## amorphous InZnO_x (In/Zn = 1/1), O atom (bonded to 2 In and 2 Zn; 3.62 Å from the defect) at interstitial H (charge -1; as a hydroxyl; nearest metals Zn at 2.3 Å, Zn at 2.5 Å, In at 2.8 Å, Zn at 3.3 Å and In at 3.3 Å)
r²SCAN results
remark: not checked against measurements; a learned potential made the glass; it may ionize in a larger cell; metals trap two of the electrons, and in HSE06 such forms are almost never as stable as charge +1; without the cell's charged background, about 0.2 eV higher per unit of positive charge; with the core hole its sign may differ
O 1s binding energy shift in the initial-state approximation, relative to the O mean in the pristine film: 0.26 eV
change in the atom's initial-state O 1s binding energy on introducing the defect: 0.15 eV

## amorphous GaZnO_x (Ga/Zn = 5/1), O atom (bonded to 2 Ga and 1 Zn; 3.95 Å from the defect) at interstitial H (charge -1; as H on metal; nearest metals Ga at 1.5 Å, Zn at 2.1 Å, Ga at 2.5 Å, Ga at 2.8 Å and Ga at 2.9 Å)
r²SCAN results
remark: not checked against measurements; a learned potential made the glass; usually not the lowest form at this charge; without the cell's charged background, about 0.2 eV higher per unit of positive charge; with the core hole its sign may differ
O 1s binding energy shift in the initial-state approximation, relative to the O mean in the pristine film: -0.39 eV
change in the atom's initial-state O 1s binding energy on introducing the defect: 0.02 eV

## amorphous In-Ga-Zn oxide (In:Ga:Zn = 2:1:2), O atom (bonded to 3 In and 1 Ga; 3.98 Å from the defect) at interstitial H (charge +1; as a hydroxyl; nearest metals Zn at 2.4 Å, Zn at 2.5 Å, Zn at 2.5 Å, In at 2.6 Å and In at 3.0 Å)
r²SCAN results
remark: not checked against measurements; a learned potential made the glass; includes a lasting rearrangement of the glass; without the cell's charged background, about 0.2 eV higher per unit of positive charge; with the core hole its sign may differ
O 1s binding energy shift in the initial-state approximation, relative to the O mean in the pristine film: -0.20 eV
change in the atom's initial-state O 1s binding energy on introducing the defect: -0.26 eV

## amorphous In-Ga-Zn oxide (In:Ga:Zn = 1:4:1), O atom (bonded to 1 In and 3 Ga; 3.07 Å from the defect) at an O vacancy holding one H (charge +1; as H on metal; the missing O was bonded to 1 In, 1 Ga and 1 Zn; nearest metals Ga at 1.9 Å, In at 2.1 Å, Zn at 2.2 Å, Ga at 3.5 Å and Zn at 3.6 Å)
r²SCAN results
remark: not checked against measurements; a learned potential made the glass; without the cell's charged background, about 0.2 eV higher per unit of positive charge; with the core hole its sign may differ
O 1s binding energy shift in the initial-state approximation, relative to the O mean in the pristine film: 0.79 eV
change in the atom's initial-state O 1s binding energy on introducing the defect: 0.11 eV

## amorphous GaZnO_x (Ga/Zn = 1/5), O atom (bonded to 1 Ga and 3 Zn; 2.78 Å from the defect) (the higher in shift of 2 such) at an O vacancy holding one H (charge -1; as H on metal; the missing O was bonded to 2 Ga and 1 Zn; nearest metals Ga at 1.6 Å, Zn at 2.0 Å, Ga at 2.9 Å, Zn at 3.0 Å and Zn at 3.3 Å)
r²SCAN results
remark: not checked against measurements; a learned potential made the glass; metals trap two of the electrons, and in HSE06 such forms are almost never as stable as charge +1; without the cell's charged background, about 0.2 eV higher per unit of positive charge; with the core hole its sign may differ
O 1s binding energy shift in the initial-state approximation, relative to the O mean in the pristine film: 0.63 eV
change in the atom's initial-state O 1s binding energy on introducing the defect: 0.03 eV

## amorphous oxide with a metal composition of In:Ga:Zn = 10:1:1, O atom (bonded to 3 In; to 4 In without the defect; 1.73 Å from the defect) at an O vacancy (charge 0; the missing O was bonded to 3 In; nearest metals In at 2.1 Å, In at 2.2 Å, In at 2.8 Å, In at 3.6 Å and In at 3.6 Å)
r²SCAN results
remark: not checked against measurements; a learned potential made the glass; it may ionize in a larger cell; includes a lasting rearrangement of the glass; with the core hole its sign may differ
O 1s binding energy shift in the initial-state approximation, relative to the O mean in the pristine film: -0.02 eV
change in the atom's initial-state O 1s binding energy on introducing the defect: 0.32 eV

## amorphous InGaO_x (In/Ga = 1/5), O atom (bonded to 1 In and 2 Ga; 2.68 Å from the defect) at an O vacancy holding one H (charge -1; as H on metal; the missing O was bonded to 1 In and 2 Ga; nearest metals Ga at 1.8 Å, In at 2.1 Å, Ga at 2.1 Å, Ga at 3.4 Å and Ga at 3.6 Å)
r²SCAN results
remark: not checked against measurements; a learned potential made the glass; metals trap two of the electrons, and in HSE06 such forms are almost never as stable as charge +1; without the cell's charged background, about 0.2 eV higher per unit of positive charge; with the core hole its sign may differ
O 1s binding energy shift in the initial-state approximation, relative to the O mean in the pristine film: -0.64 eV
change in the atom's initial-state O 1s binding energy on introducing the defect: -0.29 eV

## amorphous oxide with a metal composition of In:Ga:Zn = 4:1:1, O atom (bonded to 3 In and 1 Zn; 2.81 Å from the defect) at an O vacancy (charge 0; the missing O was bonded to 2 In, 1 Ga and 1 Zn; nearest metals Zn at 1.7 Å, Ga at 2.0 Å, In at 2.4 Å, In at 2.6 Å and Ga at 3.2 Å)
r²SCAN results
remark: not checked against measurements; a learned potential made the glass; with the core hole its sign may differ
O 1s binding energy shift in the initial-state approximation, relative to the O mean in the pristine film: -0.33 eV
change in the atom's initial-state O 1s binding energy on introducing the defect: -0.15 eV

## InGaZnO4 (amorphous), O atom (bonded to 1 In, 1 Ga and 1 Zn; 3.55 Å from the defect) at interstitial H (charge +1; as a hydroxyl; nearest metals Ga at 2.5 Å, Ga at 2.5 Å, In at 2.8 Å, In at 2.8 Å and Ga at 3.2 Å)
r²SCAN results
remark: not checked against measurements; a learned potential made the glass; includes a lasting rearrangement of the glass; without the cell's charged background, about 0.2 eV higher per unit of positive charge; with the core hole its sign may differ
O 1s binding energy shift in the initial-state approximation, relative to the O mean in the pristine film: -0.51 eV
change in the atom's initial-state O 1s binding energy on introducing the defect: -0.30 eV

## amorphous In-Ga-Zn oxide (In:Ga:Zn = 2:3:1), O atom (bonded to 2 In and 2 Ga; 2.69 Å from the defect) at interstitial H (charge -1; as H on metal; nearest metals Ga at 1.5 Å, Ga at 2.5 Å, Ga at 2.7 Å, In at 2.9 Å and In at 3.2 Å)
r²SCAN results
remark: not checked against measurements; a learned potential made the glass; usually not the lowest form at this charge; without the cell's charged background, about 0.2 eV higher per unit of positive charge; with the core hole its sign may differ
O 1s binding energy shift in the initial-state approximation, relative to the O mean in the pristine film: -0.21 eV
change in the atom's initial-state O 1s binding energy on introducing the defect: -0.29 eV

## amorphous Ga-Zn oxide (Ga:Zn = 1:1), O atom (bonded to 1 Ga and 3 Zn; 3.87 Å from the defect) at an O vacancy (charge 0; the missing O was bonded to 2 Ga and 1 Zn; nearest metals Ga at 1.4 Å, Zn at 1.9 Å, Ga at 2.0 Å, Ga at 3.3 Å and Ga at 3.4 Å)
r²SCAN results
remark: not checked against measurements; a learned potential made the glass; with the core hole its sign may differ
O 1s binding energy shift in the initial-state approximation, relative to the O mean in the pristine film: 0.57 eV
change in the atom's initial-state O 1s binding energy on introducing the defect: -0.03 eV

## amorphous oxide with a metal composition of In:Ga:Zn = 1:1:2, O atom (bonded to 4 Zn; 3.96 Å from the defect) at an O vacancy (charge 0; the missing O was bonded to 2 In and 2 Zn; nearest metals Zn at 1.6 Å, In at 1.9 Å, In at 2.4 Å, Zn at 2.6 Å and Ga at 3.3 Å)
r²SCAN results
remark: not checked against measurements; a learned potential made the glass; with the core hole its sign may differ
O 1s binding energy shift in the initial-state approximation, relative to the O mean in the pristine film: 0.30 eV
change in the atom's initial-state O 1s binding energy on introducing the defect: 0.03 eV

## amorphous InGaO_x (In/Ga = 1/2), O atom (bonded to 2 In and 2 Ga; 3.46 Å from the defect) at interstitial H (charge +1; as a hydroxyl; nearest metals Ga at 2.3 Å, Ga at 2.4 Å, In at 2.5 Å, Ga at 3.0 Å and In at 3.0 Å)
r²SCAN results
remark: not checked against measurements; a learned potential made the glass; without the cell's charged background, about 0.2 eV higher per unit of positive charge; with the core hole its sign may differ
O 1s binding energy shift in the initial-state approximation, relative to the O mean in the pristine film: -0.03 eV
change in the atom's initial-state O 1s binding energy on introducing the defect: 0.28 eV

## amorphous oxide with a metal composition of In:Ga:Zn = 1:3:6, O atom (bonded to 2 Ga and 1 Zn; 3.93 Å from the defect) at an O vacancy (charge +2; the missing O was bonded to 1 Ga and 2 Zn; nearest metals Zn at 2.3 Å, Zn at 2.4 Å, Ga at 2.5 Å, Zn at 2.9 Å and Ga at 3.0 Å)
r²SCAN results
remark: not checked against measurements; a learned potential made the glass; without the cell's charged background, about 0.2 eV higher per unit of positive charge; with the core hole its sign may differ
O 1s binding energy shift in the initial-state approximation, relative to the O mean in the pristine film: 0.00 eV
change in the atom's initial-state O 1s binding energy on introducing the defect: 0.02 eV

## amorphous GaZnO_x (Ga/Zn = 2/1), O atom (bonded to 3 Ga and 1 Zn; 2.88 Å from the defect) at an O vacancy (charge 0; the missing O was bonded to 2 Ga and 2 Zn; nearest metals Ga at 1.6 Å, Ga at 1.8 Å, Zn at 2.5 Å, Zn at 2.6 Å and Zn at 2.8 Å)
r²SCAN results
remark: not checked against measurements; a learned potential made the glass; with the core hole its sign may differ
O 1s binding energy shift in the initial-state approximation, relative to the O mean in the pristine film: 0.23 eV
change in the atom's initial-state O 1s binding energy on introducing the defect: 0.01 eV

## amorphous In-Ga oxide (In:Ga = 2:1), O atom (bonded to 3 Ga; 2.42 Å from the defect) at interstitial H (charge +1; as a hydroxyl; nearest metals Ga at 2.4 Å, In at 2.6 Å, Ga at 2.7 Å, In at 2.7 Å and Ga at 2.8 Å)
r²SCAN results
remark: not checked against measurements; a learned potential made the glass; without the cell's charged background, about 0.2 eV higher per unit of positive charge; with the core hole its sign may differ
O 1s binding energy shift in the initial-state approximation, relative to the O mean in the pristine film: -0.44 eV
change in the atom's initial-state O 1s binding energy on introducing the defect: 0.04 eV

## amorphous oxide with a metal composition of In:Ga:Zn = 3:2:1, O atom (bonded to 2 Ga and 2 Zn; to 2 Ga and 1 Zn without the defect; 3.69 Å from the defect) at an O vacancy (charge +2; the missing O was bonded to 1 In and 2 Ga; nearest metals In at 2.3 Å, Ga at 2.3 Å, Ga at 2.4 Å, In at 2.9 Å and In at 3.4 Å)
r²SCAN results
remark: not checked against measurements; a learned potential made the glass; includes a lasting rearrangement of the glass; without the cell's charged background, about 0.2 eV higher per unit of positive charge; with the core hole its sign may differ
O 1s binding energy shift in the initial-state approximation, relative to the O mean in the pristine film: 0.82 eV
change in the atom's initial-state O 1s binding energy on introducing the defect: 0.77 eV

## amorphous InGaO_x (In/Ga = 3/1), O atom (bonded to 3 In and 1 Ga; 2.59 Å from the defect) at interstitial H (charge -1; as H on metal; nearest metals In at 1.8 Å, In at 2.3 Å, Ga at 2.4 Å, Ga at 2.6 Å and Ga at 2.9 Å)
r²SCAN results
remark: not checked against measurements; a learned potential made the glass; it may ionize in a larger cell; usually not the lowest form at this charge; without the cell's charged background, about 0.2 eV higher per unit of positive charge; with the core hole its sign may differ
O 1s binding energy shift in the initial-state approximation, relative to the O mean in the pristine film: -0.18 eV
change in the atom's initial-state O 1s binding energy on introducing the defect: -0.08 eV

## amorphous oxide with a metal composition of In:Ga:Zn = 5:1:3, O atom (bonded to 1 In and 3 Zn; 3.98 Å from the defect) at interstitial H (charge -1; as a hydroxyl; nearest metals In at 2.5 Å, In at 2.5 Å, Zn at 2.5 Å, In at 2.6 Å and In at 2.7 Å)
r²SCAN results
remark: not checked against measurements; a learned potential made the glass; it may ionize in a larger cell; metals trap two of the electrons, and in HSE06 such forms are almost never as stable as charge +1; includes a lasting rearrangement of the glass; without the cell's charged background, about 0.2 eV higher per unit of positive charge; with the core hole its sign may differ
O 1s binding energy shift in the initial-state approximation, relative to the O mean in the pristine film: -0.05 eV
change in the atom's initial-state O 1s binding energy on introducing the defect: 0.00 eV

## amorphous In-Zn oxide (In:Zn = 2:1), O atom (bonded to 3 In and 1 Zn; 2.79 Å from the defect) at interstitial H (charge -1; as a hydroxyl; nearest metals Zn at 2.4 Å, In at 2.5 Å, Zn at 2.8 Å, Zn at 2.8 Å and Zn at 2.9 Å)
r²SCAN results
remark: not checked against measurements; a learned potential made the glass; it may ionize in a larger cell; metals trap two of the electrons, and in HSE06 such forms are almost never as stable as charge +1; includes a lasting rearrangement of the glass; without the cell's charged background, about 0.2 eV higher per unit of positive charge; with the core hole its sign may differ
O 1s binding energy shift in the initial-state approximation, relative to the O mean in the pristine film: -0.20 eV
change in the atom's initial-state O 1s binding energy on introducing the defect: -0.17 eV

## amorphous oxide with a metal composition of In:Ga:Zn = 5:1:6, O atom (bonded to 3 In and 1 Zn; 2.91 Å from the defect) at an O vacancy with one H 3.3 Å away (charge -1; as H on metal; the missing O was bonded to 2 In and 2 Zn; the metals nearest to the vacant site are In at 1.6 Å, Zn at 1.8 Å, Zn at 2.0 Å, Zn at 2.3 Å and Zn at 3.6 Å)
r²SCAN results
remark: not checked against measurements; a learned potential made the glass; it may ionize in a larger cell; metals trap two of the electrons, and in HSE06 such forms are almost never as stable as charge +1; without the cell's charged background, about 0.2 eV higher per unit of positive charge; with the core hole its sign may differ
O 1s binding energy shift in the initial-state approximation, relative to the O mean in the pristine film: -0.25 eV
change in the atom's initial-state O 1s binding energy on introducing the defect: -0.22 eV

## amorphous GaZnO_x (Ga/Zn = 1/2), O atom (neighbours Ga at 1.89 Å (which has 5 O), Zn at 1.96 Å (3 O), Zn at 1.97 Å (4 O), Zn at 2.02 Å (4 O); 2.76 Å from the defect) at an O vacancy holding one H (charge +1; as H on metal; the missing O was bonded to 1 Ga and 2 Zn; nearest metals Ga at 1.7 Å, Zn at 1.9 Å, Zn at 3.3 Å, Zn at 3.3 Å and Ga at 3.3 Å)
r²SCAN results
remark: not checked against measurements; a learned potential made the glass; without the cell's charged background, about 0.2 eV higher per unit of positive charge; with the core hole its sign may differ
O 1s binding energy shift in the initial-state approximation, relative to the O mean in the pristine film: 0.06 eV
change in the atom's initial-state O 1s binding energy on introducing the defect: 0.38 eV

## amorphous Ga2O3, O atom (bonded to 3 Ga; 2.65 Å from the defect) at an O vacancy (charge +2; the missing O was bonded to 4 Ga; nearest metals Ga at 2.1 Å, Ga at 2.1 Å, Ga at 2.3 Å, Ga at 2.4 Å and Ga at 3.1 Å)
r²SCAN results
remark: not checked against measurements; a learned potential made the glass; without the cell's charged background, about 0.2 eV higher per unit of positive charge; with the core hole its sign may differ
O 1s binding energy shift in the initial-state approximation, relative to the O mean in the pristine film: 0.47 eV
change in the atom's initial-state O 1s binding energy on introducing the defect: 0.60 eV

## amorphous oxide with a metal composition of In:Ga:Zn = 3:1:1, O atom (bonded to 2 In and 1 Ga; 3.96 Å from the defect) at an O vacancy with one H 2.9 Å away (charge -1; as H on metal; the missing O was bonded to 2 In, 1 Ga and 1 Zn; the metals nearest to the vacant site are In at 1.4 Å, Ga at 1.7 Å, In at 2.5 Å, Zn at 2.5 Å and In at 3.6 Å)
r²SCAN results
remark: not checked against measurements; a learned potential made the glass; metals trap two of the electrons, and in HSE06 such forms are almost never as stable as charge +1; without the cell's charged background, about 0.2 eV higher per unit of positive charge; with the core hole its sign may differ
O 1s binding energy shift in the initial-state approximation, relative to the O mean in the pristine film: 0.21 eV
change in the atom's initial-state O 1s binding energy on introducing the defect: 0.05 eV